Computed values

Within r2SCAN, Lu2CuO4 (space group I4/mmm) is found to have an atomic volume of 12 A^3/atom.